1. NbNi2Zn (space group P4/mmm): PW91 electronic density of states near the Fermi level (within about 0.2 eV) 0.560 states/eV per atom, avg. Fermi velocity v_F 4.196 10⁵ m/s